Calculated properties

Crystal & System & Theory & Remark & q_Bader of the reacting W atom at the transition state [e] & q_Bader of the reacting C atom at the transition state [e] & q_Bader of the reacting H atom at the transition state [e] \\
\hline
bare W(110) & reaction Hf(NMe2)4 → C8H23HfN4* + H* (by C-H scission; Hf(NMe2)4 = tetrakis(dimethylamido)hafnium) at a full inhibitor layer of ethanethiol (bound by EtSH → C2H5S* + ½ H2; 6.1 per nm²), less one molecule per cell,, 1.48 nm² cell & r2SCAN+rVV10 & the inhibitors move aside, over an unknown barrier & 0.26 & 0.23 & -0.21 \\